Calculations on the (100) Pd8Cr surface [#139] (4.1 Å slab) with hybrid DFT (HSE06) (remark: not the ground state; doubtful: it includes the strain energy of another functional's geometry) yield a specific surface energy of 1.52 J/m^2.

Calculations on the (11-20) TiBaF6 surface [#166] (7.4 Å slab) with DFT (r2SCAN) yield a specific surface energy of 0.24 J/m^2.

Calculations on ordered Sn0.25Ge0.75O [#1] with rev-vdW-DF2 yield a cell volume per atom of 17.0 Å³/atom.

Calculations on H substituting for O in LiFeC2O6 [R-3] (1 in 24) with DFT (r2SCAN) (remark: not the ground state) yield a calculated largest Eg near the Fermi energy of 1.278 eV and a calculated energy of the lowest unoccupied state relative to the highest occupied state of 0.090 eV.

Calculations on a neutral vacant Se site (site 6 of 7) in ordered MoVSe3.5Te0.5 [#8] (24-atom host supercell) with r2SCAN+rVV10 (remark: doubtful) yield an electronic density of states near the Fermi level (within about 0.4 eV) of 0.247 states/eV per atom, a total spin magnetic moment of the cell of 0.017 μB and a largest atomic spin magnetic moment of 1.088 μB.

Calculations on SnIn2Rh2 [#127] with DFT (r2SCAN) yield a cell volume per atom of 18.7 Å³/atom.

Calculations on a thin (10-10)-oriented layer of Ga6YCa2 (~13 Å slab cut parallel to the {11-20} planes of the hexagonal parent structure) with hybrid DFT (HSE06) yield a calculated energy band gap of 0.00 eV.

Calculations on a neutral vacant Ga site in GaIr2Mg2 [#127] (40 atoms per supercell, pure elements as reference) with vdW-DF-C09 (remark: doubtful: it includes the strain energy of another functional's geometry) yield a formation energy of 3.90 eV.